{"formula": "Ca4Mg5Sc", "sg": "P4/mmm", "case": "(110) surface plane, d_slab = 8.0 Å", "xc": "GGA-PBEsol", "density of states within about 0.2 eV of the Fermi energy [states/eV per atom]": 1.145}
{"formula": "Sc3Se", "sg": "Cmcm", "xc": "r2SCAN meta-GGA", "formation energy from the elements [eV per atom]": -0.9}
{"formula": "BeZn3Se4", "sg": "R3m", "case": "Cl-on-Se substitution (site 4 of 4), 1 out of 16", "xc": "HSE06 hybrid DFT", "calculated largest gap near EF [eV]": 2.314, "calculated electronic gap between occupied and empty levels [eV]": 0.000}
{"formula": "SrZrPt2", "sg": "P4/mmm", "case": "(110) surface, 12.0 Å film", "xc": "HISS", "calculated energy gap [eV]": 0.0}
{"formula": "In3GaAs4", "sg": "P-4m2", "case": "neutral In-on-Ga antisite, 32-atom cell, from the pure elements", "xc": "r2SCAN+D4", "remark": "doubtful: it includes the strain energy of another functional's geometry", "E_f [eV]": 0.0}
{"formula": "Sb6S4Te5", "sg": "C2/m", "case": "two-dimensional crystal, layer count 2", "xc": "HISS+SOC", "electron affinity (EA) [eV]": 4.8}
{"formula": "Ca8Ga2Si", "sg": "C2/m", "case": "(100) surface plane, d_slab = 8.5 Å", "xc": "BEEF-vdW", "electron work function [eV]": 2.9}
{"formula": "TaSiC2", "sg": "Cm", "case": "P-on-C substitution (site 5 of 8), 1 out of 24", "xc": "r2SCAN meta-GGA", "density of states within about 0.4 eV of the Fermi energy [states/eV per atom]": 0.307}
{"formula": "YScAs2O8", "sg": "I-4m2", "case": "neutral As vacancy (site 1 of 2), 36-atom host supercell", "xc": "DD-RSH-CAM", "remark": "doubtful", "calculated largest gap near EF [eV]": 2.913}
{"formula": "Ag2Cu3In", "sg": "P3m1", "case": "Zn substituting for Ag (site 3 of 4), 1 in 16", "xc": "GGA-PBEsol", "a-axis lattice constant [Å]": 2.850, "c-axis length [Å]": 25.86, "average distance from the dopant site to its 12 nearest neighbors [Å]": 2.777, "relative change in mean atomic volume [%]": -0.201}
{"formula": "Al8PAs7", "sg": "R3", "case": "neutral P self-interstitial, 64-atom host supercell", "xc": "r2SCAN meta-GGA", "net spin magnetization integrated over the cell [μ_B]": 1, "maximum spin magnetic moment on a single atom [μ_B]": 0.226}
{"formula": "MoGaO4", "sg": "I41md", "xc": "GGA-PBEsol", "net magnetic moment μ [μB/atom]": 0.1}
{"formula": "USb2O6", "sg": "C2/m", "case": "two-dimensional crystal, layer count 2", "xc": "r2SCAN+D3(BJ)", "remark": "doubtful", "conduction-band effective mass [m_0]": 4.53}
{"formula": "CaMgNi2In4", "sg": "Amm2", "case": "(010) surface plane, d_slab = 6.3 Å", "xc": "GGA-PBEsol", "surface energy γ [J/m^2]": 1.1}
{"formula": "FrK2As", "sg": "Fm-3m", "case": "Si-on-As substitution, 1 out of 8", "xc": "r2SCANh", "remark": "doubtful", "calculated largest gap near EF [eV]": 0.859, "calculated electronic gap between occupied and empty levels [eV]": 0.859}
{"formula": "CuCdHgAlSe4", "sg": "I-4", "xc": "r2SCAN meta-GGA", "Debye temperature derived from elastic moduli [K]": 215.8}
{"formula": "O3-NaTiS2", "sg": "R-3m", "case": "(11-20) surface, 6.9 Å film", "xc": "PBEsol+DMFT", "calculated energy gap [eV]": 0.0}
{"formula": "SrCa5O6", "sg": "C2/m", "case": "(010) surface, 5.1 Å film", "xc": "HSE06 hybrid DFT", "calculated energy gap [eV]": 2.4}
{"formula": "Zr5Ge3", "sg": "P63/mcm", "case": "Ta-on-Zr substitution (15-fold site), 1 out of 20", "xc": "r2SCAN+D3(BJ)-ATM+SOC", "remark": "doubtful: it includes the strain energy of another functional's geometry", "substitutional energy [eV]": 1.4}
{"formula": "Ir2NiCu2Al5", "sg": "Amm2", "xc": "GGA-PBEsol", "density of states within about 0.2 eV of the Fermi energy [states/eV per atom]": 0.287, "isotropic shear modulus μ (Hill approximation) [GPa]": 51.19, "polycrystalline Young's modulus (Hill) [GPa]": 140.3, "ν_VRH": 0.370, "isotropic aggregate VP [km/s]": 5.229, "speed of sound (shear waves, polycrystal) [km/s]": 2.374}
{"formula": "Ag2ZnSiO4", "sg": "Pc", "case": "Ga substituting for Zn, 1 in 4", "xc": "r2SCAN meta-GGA", "a-axis lattice constant [Å]": 5.446, "b [Å]": 5.465, "c-axis length [Å]": 8.826, "average distance from the dopant site to its 4 nearest neighbors [Å]": 1.842, "relative change in mean atomic volume [%]": 0.594}
{"formula": "Hf4C3Sb", "sg": "P63/mmc", "case": "neutral C vacancy (site 1 of 2), 48-atom host supercell", "xc": "r2SCAN meta-GGA", "density of states within about 0.4 eV of the Fermi energy [states/eV per atom]": 0.337}
{"formula": "rhombohedral BaBiO3", "sg": "R-3", "case": "Ag substituting for Bi (site 1 of 2), 25% Ag", "xc": "r2SCAN meta-GGA", "a-axis lattice constant [Å]": 6.068, "c-axis length [Å]": 14.84, "average distance from the dopant site to its 6 nearest neighbors [Å]": 2.213, "relative change in mean atomic volume [%]": -4.833}
{"formula": "Nb3Mo3PtAl", "sg": "R3", "case": "Zn-on-Al substitution, 1 out of 4", "xc": "BEEF-vdW", "density of states within about 0.4 eV of the Fermi energy [states/eV per atom]": 1.073}